DFT results

| Compound | Symmetry | Case | Method | Remark | Result |
|---|---|---|---|---|---|
| MFM capacitor at V = 0 (film: Pca21 ZrO2 (001), both electrodes: W (110)) | - | 8 cation planes thick, bcc W strained to fit the film, abrupt single-domain model, polarization counted from cubic fluorite, with 1 O added for each outermost cation at its top interface, polarized away from the top interface | TASK on r2SCAN+rVV10 geometries | not checked against measurements | out-of-plane electric field E_z inside the film (negative if antiparallel to P) -0.2 MV/cm |
| interstitial carbon near the 4H-SiC(0001)/Al2O3 interface | - | interface 1 of 4H-SiC(0001) (Si face) with Al2O3, 4.4 Å into the 4H-SiC, 1 C + 2 Si neighbours bonded for q = +2, 1 C + 3 Si for q = -2 | HSE06 | one site in one model; this method missed its lab check | Fermi contact term of the C-13 hyperfine interaction on the highest-spin-density atom, charge state -1 31.9 MHz |
| sandwich of non-crystalline HfO2 between TaN(001) slabs (oxygen content raised by 4.8 atoms per nm²) | - | O atom (bonded to 2 Hf at 2.01 to 2.18 Å and 1 Ta at 2.03 Å; 2.2 Å from the defect's centre; 2.1 Å into the amorphous HfO2 from the electrode's outer plane) at interstitial H (1.8 Å into the amorphous HfO2 from the electrode's outer plane) in a stack | LAK ΔSCF on r2SCAN geometries | atoms' shifts narrowly missed their lab check; one small model of the interface; the stack has a lower, rebuilt form; the shift's zero is unsure by a few tenths of an eV | shift in the oxygen 1s core-electron binding energy from its mean between 3 and 5.5 Å from the metal in defect-free amorphous HfO2 -0.80 eV |
| interstitial H in amorphous In-Si oxide (In:Si = 5:1) | - | 155-atom sample no. 3 | HSE06 + transition-state theory with r2SCAN prefactors | a learned potential made the glass; the activation energy is too high, to judge by measurements on In-Ga-Zn oxides | base-10 logarithm of the defect diffusivity in cm²/s at 100 °C in the +1 charge state -20.8; base-10 logarithm of the defect diffusivity in cm²/s at 200 °C in the +1 charge state -16.6; base-10 logarithm of the defect diffusivity in cm²/s at 300 °C in the +1 charge state -13.9; base-10 logarithm of the defect diffusivity in cm²/s at 400 °C in the +1 charge state -12.0 |
| atomic Si adsorbed on Si-terminated IrSi(011) (axes b < a < c) precovered with 12.7 Si per nm² | - | slab cell with a surface area of 1.57 nm² | optB88-vdW//rev-vdW-DF2 | the same calculation in rev-vdW-DF2 missed its lab check on clean surfaces; the surface itself rearranges | formation energy referenced to gas-phase SiH4 and H2 -0.07 eV; E_ads − E_ads(clean surface), positive if weaker 0.52 eV |
| initially bare Rh(111), after adsorbing 4.0 F per nm² | - | reaction HF(g) → F(surface) + 1/2 H2(g), 0.75 nm² cell | r2SCAN+rVV10 | this method missed its lab check; r2SCAN+rVV10's magnetism here may be an artefact | coverage-averaged reaction energy, 0 → this coverage -0.07 eV |
| beta-gallium sesquioxide | C2/m, No. 12 | Hf at the Ga position next to Zn at the Ga position, charge +1, spin 1/2, on the Ga site with 4 O at a mean 1.84 Å and the Ga site with 6 O at a mean 2.00 Å, about C1 symmetry, nucleus: Ga with 4 O at 1.83 to 1.88 Å, 3.26 Å from the atom with the most spin | PBEsol on HSE06 geometries | the isotropic part lacks core polarization | isotropic hyperfine parameter a(⁶⁹Ga) -30.2 MHz; ⁶⁹Ga anisotropic hyperfine parameter b (A∥ = a + 2b) 0.80 MHz |
| In-Zn-O in the amorphous phase (In:Zn at. ratio 5:1) | - | O atom (bonded to 4 In; 3.97 Å from the defect) at interstitial H (charge -1; as H on metal; nearest metals In at 1.9 Å, In at 2.0 Å, Zn at 2.7 Å, In at 3.2 Å and In at 3.4 Å) | LAK on r2SCAN geometries | such values missed their lab check; a learned potential made the glass; usually not the lowest form at this charge; the sign means little, as η is near 1 | ¹⁷O C_Q -1.87 MHz |
| aqueous Sc-O scission with F⁻ as the etching species (ScCl2(H2O)-OSc(OH)2(H2O) cluster for Sc2O3) | - | plus 3 explicit H2O, etchant conc. 1 M, route beginning with attachment of the incoming group to the metal | PBE0-D3(BJ)/SMD//B3LYP-D4 | this method missed its lab check; includes the metal's uptake of water; the metal may hold too few waters; forms with a further bridge, which can be much lower, were left out | ΔG_RC relative to isolated reactants (T = 25 °C) -68.4 kJ mol⁻¹; ΔG‡(TS1) vs. separated reactants (Sc–F formation, 25 °C) -27.7 kJ mol⁻¹; Gibbs free energy of the intermediate (bond intact, new non-water ligand on the metal) relative to the separated reactants at 25 °C -94.9 kJ mol⁻¹; free energy of the second transition state (Sc–O bond breaking and hydrogen transfer) with respect to the isolated reactants at 25 °C -51.1 kJ mol⁻¹; ΔG of the product complex vs. separated reactants (25 °C) -73.6 kJ mol⁻¹ |
| cubic diamond (carbon) | - | substitutional Hf dopant, most favourable atomic arrangement for each defect charge | HSE06 | - | lowest principal value of the elastic dipole tensor for q = -1, E_F = E_VBM (positive = expansive) 44.3 eV; P_2 (principal elastic dipole components ordered P_1 ≤ P_2 ≤ P_3, positive = expansive), q = -1, E_F = E_VBM 44.3 eV; highest principal component of the elastic dipole tensor, P_max (charge state -1, Fermi level at the valence band maximum, positive for expansion of the host) 55.4 eV |
| a 2-atom In cluster on bare Si(100), with buckled dimers (p(2×2)) | - | lowest form found, unreacted with the surface | rev-vdW-DF2 | the same calculation in r2SCAN+rVV10 missed its lab check | binding energy per atom relative to isolated adatoms (positive = bound) 0.05 eV; E_detach (one atom to an isolated adatom) 0.10 eV; energy released per atom on forming the adsorbed cluster from free gas-phase atoms (positive if exothermic) 2.63 eV |
| Hf0.5Zr0.5O2/SiO2/Si(001) | - | Si atom (bonded to 1 O at 1.65 Å and 3 Si at 2.37 to 2.49 Å; 1.3 Å from the defect's centre; 0.4 Å into the Si from the Si/SiO2 interface at the channel's upper face) at an O vacancy (charge 0; 0.1 Å into the amorphous SiO2 from the Si/SiO2 interface at the channel's upper face) in a stack | HSE06 ΔSCF | atoms' shifts narrowly missed their lab check; one small model of the interface; the frozen core made Si's shifts 12% too large in test molecules | Si 2p core-level shift (CLS) referenced to the same atom in the defect-free cell -0.60 eV |